Within PBEsol, HfZrSi2 (Pmm2) (on the lattice of HfTiSi2) is found to have a calculated band gap of 0.00 eV.
ordered Si0.5Sn0.5 (#186) was studied in PBEsol, where its bulk modulus equals 62 GPa.